Within WC, the (100) face of CrLi2NaO4 (I-42m) (5.0 Å thick) (remark: doubtful: it includes the strain energy of another functional's geometry) is found to have a surface energy of 0.6 J/m².
GaAlSe3 (R3c) was studied in PBEsol, where its shear modulus (Hill average) equals 32.71 GPa, its Young's modulus (Hill average) equals 86.30 GPa, its elastic constant C11 equals 132.7 GPa, its elastic constant C12 equals 63.97 GPa and its elastic constant C13 equals 47.28 GPa.
The (10-10) face of Ge2Mn6P (P-62m) (16.4 Å thick) was studied in r²SCAN+rVV10, where its density of states within about 0.2 eV of the Fermi level equals 0.334 states/eV per atom, its spin polarisation near the Fermi level equals -22.03 % and its largest spin moment on one atom equals 3.749 μB.
Within MACE-MPA-0 (machine-learned potential), V8AlGe2 (C2/m) is found to have a bulk modulus of 171 GPa.
Within HSE06, neutral C_N (site 2 of 4) in CHf3N4Zr2 (R3m) (30-atom host supercell, chemical potentials taken from the elemental phases) (remark: doubtful: it includes the strain energy of another functional's geometry) is found to have a defect formation energy of 1.3 eV.
Se_O (site 1 of 4) in GeO4Sr2 (P21/c) (substitution level 1/16) was studied in r²SCAN+rVV10, where its substitution energy equals 3.6 eV.
The (110) face of HfMoPdTi (P4mm) (9.1 Å thick) was studied in HSE06, where its density of states within about 0.2 eV of the Fermi level equals 0.517 states/eV per atom.
Within N12, neutral v_Se (site 6 of 7) in Pt3SSe7V (Pm) (supercell size: 24 atoms) is found to have a density of states within about 0.4 eV of the Fermi level of 0.329 states/eV per atom, a spin polarisation near the Fermi level of 22.86 %, a net spin moment of the cell of 2.139 μB and a largest spin moment on one atom of 1.082 μB.
Within PBEsol, Zn4Se3Te (I-42m) is found to have a mean electron mass of 0.09 electron masses.
Within PET-OMat-S (machine-learned potential), neutral V_In (14-fold site) in In5Rh2 (C2/m) (28-atom supercell, Rh-rich conditions) is found to have a defect formation energy of 0.8 eV.
Pb_Cu (site 1 of 2) in AlCu4Ga3O8 (P2/m) (substitution level 1/8) was studied in PBEsol, where its substitution energy equals 1.2 eV.
Li3O4V (P2/c) was studied in HSE06, where its hole mass (harmonic mean over directions) equals 1.362 m_e.
Neutral F_i in CoLaN3 (C2/m) (supercell size: 30 atoms) was studied in PBEsol, where its theoretical widest gap near the Fermi level equals 0.304 eV and its theoretical gap between filled and empty levels equals 0.000 eV.
S_I (site 1 of 2) in a sheet of I2Zr (substitution level 1/24) was studied in HSE06, where its theoretical widest gap near the Fermi level equals 0.654 eV, its theoretical gap between filled and empty levels equals 0.654 eV, its net spin moment of the cell equals 1 μB and its largest spin moment on one atom equals 0.542 μB.
BiCaI6K (P312) was studied in PET-OMAD-S (machine-learned potential) (remark: without LO-TO splitting), where its top optical phonon equals 178 cm⁻¹.
Within HSE06, MgCd3Se4 (P-43m) is found to have a bulk modulus of 50 GPa.